First-principles data

Ba2 Bi1 Ho1 O6 [R-3]
functional: HSE
remark: 4f levels left out
calculated band gap: 3.81 eV

Ag2 Cl4 K1 Na1 [P4/mmm]
functional: r²SCAN
calculated band gap: 1.98 eV

LiCu2(BF4)F4 [P21/c]
functional: HSE
calculated band gap: 3.62 eV

Bi2 K2 Sr1 Zn1 [R-3m]
functional: HSE
calculated band gap: 0.74 eV

potassium hexafluorohafnate [Fm-3m]
functional: HSE
calculated band gap: 9.03 eV

metaboric acid [Cc]
functional: HSE
calculated band gap: 9.21 eV

Ag2 Te4 Th1 Tl2 [C2/m]
functional: HSE
calculated band gap: 1.26 eV

Hf1 Pt1 Zn1 [Cmcm]
functional: r²SCAN
calculated band gap: 0.00 eV

In1 Lu3 O6 [R-3]
functional: DD-r²SCANH with spin-orbit coupling
calculated band gap: 6.06 eV

Br1 Ca2 P1 [R-3m]
functional: evGW0
calculated band gap: 3.23 eV

LiZrNSe [Pmmn]
functional: r²SCAN+rVV10
calculated band gap: 1.69 eV

Ba2 Cl1 Cs1 S4 Sn1 [I4/mcm]
functional: HSE
calculated band gap: 3.37 eV
measured: Ba2 Cl1 Cs1 S4 Sn1 (α, monoclinic): band gap 2.6 eV

Cd1 I4 Sn1 [Pmma]
functional: HSE
calculated band gap: 1.62 eV

Sb1 Se2 Tl1 [R-3m]
functional: HSE
calculated band gap: 0.08 eV
measured: Sb1 Se2 Tl1 (monoclinic, P21): band gap 0.82 eV (single crystal)

cesium selenide [Fm-3m]
functional: r²SCAN+rVV10
calculated band gap: 2.06 eV

Li1 Mo1 Se2 [P-1]
functional: r²SCAN
calculated band gap: 0.90 eV

BaLaCuS3 [P21/m]
functional: HSE
calculated band gap: 1.76 eV

As1 Ba1 Cd1 Sb1 [Imm2]
functional: HSE
calculated band gap: 0.53 eV

BaPbZr2O6 [R3]
functional: HSE
calculated band gap: 4.87 eV

rhombohedral perovskite BiAlO₃
functional: r²SCAN
calculated band gap: 3.45 eV

O8 V2 W1 [Cm]
functional: HSE
calculated band gap: 2.68 eV

Br1 I1 N2 Ti2 [P2₁/m]
functional: HSE
calculated band gap: 0.51 eV

Ba2HfZrO6 [P4/mmm]
functional: DD-r²SCANH with spin-orbit coupling
calculated band gap: 5.75 eV

B2 F2 O7 P2 [C2]
functional: r²SCAN
calculated band gap: 7.10 eV